Computed values

According to DFT-r2SCAN, tetragonal HfAg<sub>2</sub>BeS<sub>4</sub> [I-42m] has a formation enthalpy of -0.91 eV per atom.
At the r²SCAN+rVV10 level, tetragonal Al<sub>4</sub>FeCr<sub>3</sub> [P4/mmm] (remark: not the ground state) shows a formation enthalpy of -0.16 eV per atom.
According to MACE-MPA-0 (machine-learned potential), orthorhombic IrCoMo<sub>4</sub>WTa [Pmm2] has a formation enthalpy of -0.06 eV per atom.
At the LAK level, triclinic ordered In<sub>0.25</sub>Ga<sub>0.75</sub>P<sub>0.25</sub>As<sub>0.5</sub>Sb<sub>0.25</sub> [P1] (remark: doubtful: it includes the strain energy of another functional's geometry) shows a formation enthalpy of -0.39 eV per atom.
At the mBEEF level, tetragonal NpSb (neptunium monoantimonide) [P4/mmm] shows a formation enthalpy of -0.05 eV per atom.
According to RPA@r²SCAN, cubic CrV<sub>4</sub>Ti [F-43m] (remark: doubtful: it includes the strain energy of another functional's geometry) has a formation enthalpy of 0.16 eV per atom.
According to rev-vdW-DF2, trigonal GeGaBiSe [P3m1] has a formation enthalpy of -0.16 eV per atom.
According to DFT-HSE06, Ba2FeF6 [I4/mmm] (remark: doubtful: it includes the strain energy of another functional's geometry) has a formation enthalpy of -3.55 eV per atom.
According to SevenNet-0 (machine-learned potential), tetragonal Rh<sub>2</sub>USi<sub>2</sub> [I4/mmm] has a formation enthalpy of -0.84 eV per atom.
At the SevenNet-l3i5 (machine-learned potential) level, tetragonal ZrSiS<sub>4</sub> [I4<sub>1</sub>/a] shows a formation enthalpy of -0.88 eV per atom.
According to DFT (LDA), trigonal CdLiCsF<sub>6</sub> [P-31c] (remark: doubtful: it includes the strain energy of another functional's geometry) has a formation enthalpy of -2.13 eV per atom.
According to DFT (LDA), PtMoSe3Te [Pm] has a formation enthalpy of -0.12 eV per atom.
At the LAK level, orthorhombic Co<sub>3</sub>PtSi<sub>8</sub> [Cmmm] (remark: doubtful: it includes the strain energy of another functional's geometry) shows a formation enthalpy of -0.23 eV per atom.
At the PET-OMat-S (machine-learned potential) level, orthorhombic Sc<sub>3</sub>LaAs<sub>4</sub> [Cmmm] shows a formation enthalpy of -1.35 eV per atom.
According to PET-OMat-S (machine-learned potential), tetragonal AuNi<sub>6</sub>Pt [P4/mmm] has a formation enthalpy of 0.00 eV per atom.
At the DFT-r2SCAN level, tetragonal Cr<sub>7</sub>Si [I4/mmm] (remark: doubtful: the reference from which the result counts may be unsound) shows a formation enthalpy of 0.12 eV per atom.
Experimentally, Mg3As2 (phase not stated) has a formation enthalpy of -88.8 kcal/mol (298 K). At the SOGGA11 level, monoclinic Mg<sub>3</sub>As<sub>2</sub> (trimagnesium diarsenide) [C2/m] shows a formation enthalpy of -0.86 eV per atom.
At the DFT-HSE06 level, tetragonal CaNiN (calcium nickel nitride) [P4<sub>2</sub>/mmc] shows a formation enthalpy of -0.58 eV per atom.
According to BEEF-vdW, tetragonal Si<sub>13</sub>C [I-4m2] (remark: doubtful: it includes the strain energy of another functional's geometry) has a formation enthalpy of 0.13 eV per atom.
According to AM05, orthorhombic IrSbTe [Pmn2<sub>1</sub>] has a formation enthalpy of -0.39 eV per atom.
At the PET-OMAD-S (machine-learned potential) level, HfTi2SiC4 [P3m1] shows a formation enthalpy of -0.12 eV per atom.
At the r²SCAN+D3(BJ) level, CuGaP2Se6 [P-31c] shows a formation enthalpy of -0.25 eV per atom.
At the PET-OMat-S (machine-learned potential) level, tetragonal Zn<sub>2</sub>Ag<sub>9</sub>Fe [P4/mmm] shows a formation enthalpy of 0.08 eV per atom.
At the mBEEF level, tetragonal Sn<sub>2</sub>CoFeLa<sub>6</sub> [I4mm] (remark: doubtful: it includes the strain energy of another functional's geometry) shows a formation enthalpy of -0.48 eV per atom.